First-principles data

TiCrCN [R3m], in the VTiCN lattice by PBE → mean density of states in a window of roughly ±0.2 eV centred on E_F 0.716 states/eV per atom, mean magnitude of the group velocity on the Fermi surface 2.373 10⁵ m/s, spin polarisation in the vicinity of the Fermi level 45.79 %, largest local spin magnetic moment μ_spin 1.670 μB
Ti₃TaSi₄ [Pmmm], under uniaxial strain of -1.6% in the [100] direction by SCAN → mean density of states in a window of roughly ±0.2 eV centred on E_F 0.518 states/eV per atom
half-Heusler NiDySb by r2SCAN → mean density of states in a window of roughly ±0.2 eV centred on E_F 2.439 states/eV per atom, mean magnitude of the group velocity on the Fermi surface 0.347 10⁵ m/s, spin polarisation in the vicinity of the Fermi level -97.28 %, largest local spin magnetic moment μ_spin 4.914 μB
FeB-type TiSi [Pnma] by PBEsol → mean density of states in a window of roughly ±0.2 eV centred on E_F 0.284 states/eV per atom
MgCu6Zn [P4/mmm], +1.6% biaxial strain in the (110) plane, other dimensions held by PBEsol → mean density of states in a window of roughly ±0.2 eV centred on E_F 0.299 states/eV per atom, strain energy E_s 5.173 meV/atom, mean in-plane stress σ_∥ (positive = tensile) 4.438 GPa
Na2PbSnO4 [P-6m2] by revTPSS → mean density of states in a window of roughly ±0.2 eV centred on E_F 0.107 states/eV per atom
hexagonal close-packed Ir, at a pressure of 10 GPa by PBEsol → mean density of states in a window of roughly ±0.2 eV centred on E_F 1.095 states/eV per atom
zinc-blende FeN, biaxial ε_∥ = -1.2%, (001) plane by PBE → mean density of states in a window of roughly ±0.2 eV centred on E_F 0.667 states/eV per atom, mean magnitude of the group velocity on the Fermi surface 3.543 10⁵ m/s, strain energy E_s 1.988 meV/atom, mean in-plane stress σ_∥ (positive = tensile) -2.564 GPa
SnVTe₄ [P3m1] by PBE+D3(BJ) → mean density of states in a window of roughly ±0.2 eV centred on E_F 0.753 states/eV per atom, spin polarisation in the vicinity of the Fermi level 51.82 %, largest local spin magnetic moment μ_spin 1.612 μB
ZrNb2MoN4 [P2/m], +1.6% uniaxial strain along [010] by PBEsol → mean density of states in a window of roughly ±0.2 eV centred on E_F 0.290 states/eV per atom, strain energy E_s 3.218 meV/atom, axial stress under uniaxial loading (tensile positive) 5.937 GPa
CoCrAs [P6̄2m] by r2SCAN (remark: not the ground state) → mean density of states in a window of roughly ±0.2 eV centred on E_F 0.519 states/eV per atom, spin polarisation in the vicinity of the Fermi level 23.28 %, largest local spin magnetic moment μ_spin 3.105 μB
WIrO₅ [Amm2], biaxial ε_∥ = +0.8%, (001) plane by PBEsol → mean density of states in a window of roughly ±0.2 eV centred on E_F 0.269 states/eV per atom, strain energy E_s 3.115 meV/atom, mean in-plane stress σ_∥ (positive = tensile) 4.763 GPa
NiTi₃Si₄ [Pm], biaxial ε_∥ = +1%, (001) plane by PBE → mean density of states in a window of roughly ±0.2 eV centred on E_F 0.505 states/eV per atom, strain energy E_s 1.046 meV/atom, mean in-plane stress σ_∥ (positive = tensile) 1.077 GPa
PbSn₂Si [P2₁/m] by PBEsol → mean density of states in a window of roughly ±0.2 eV centred on E_F 0.112 states/eV per atom
WTaS₄, freestanding sheet, in-plane strain: -3%, biaxial by LDA → mean density of states in a window of roughly ±0.2 eV centred on E_F 0.534 states/eV per atom, strain energy E_s 30.76 meV/atom, avg. in-plane σ_2D (tension > 0) -5.625 N/m
Ni₆BAs₂ [P6̄2m] by PBEsol → mean density of states in a window of roughly ±0.2 eV centred on E_F 0.260 states/eV per atom
MoPAs [Cm] by PBEsol → mean density of states in a window of roughly ±0.2 eV centred on E_F 0.279 states/eV per atom
LiNiH2 [P4/mmm], at 10 GPa by LDA → mean density of states in a window of roughly ±0.2 eV centred on E_F 0.163 states/eV per atom, mean magnitude of the group velocity on the Fermi surface 7.554 10⁵ m/s
NbSiC₂ [P3m1] by rSCAN → mean density of states in a window of roughly ±0.2 eV centred on E_F 0.331 states/eV per atom
ZnMg₂As₂ [I4/mmm] by r²SCAN+D3(BJ) → mean density of states in a window of roughly ±0.2 eV centred on E_F 0.074 states/eV per atom
MoTiSeTe₃, freestanding sheet by PBEsol → mean density of states in a window of roughly ±0.2 eV centred on E_F 0.620 states/eV per atom
TeMoSe6 [Pmm2] by LDA → mean density of states in a window of roughly ±0.2 eV centred on E_F 0.649 states/eV per atom
Ga₅N₄As [I4̄m2] by PBE → mean density of states in a window of roughly ±0.2 eV centred on E_F 0.094 states/eV per atom
ZrHfCr₂N₄ [Cmmm], biaxial ε_∥ = -3%, (001) plane by PBE → mean density of states in a window of roughly ±0.2 eV centred on E_F 0.344 states/eV per atom, spin polarisation in the vicinity of the Fermi level 10.19 %, largest local spin magnetic moment μ_spin 2.624 μB, strain energy E_s 33.39 meV/atom, mean in-plane stress σ_∥ (positive = tensile) -17.18 GPa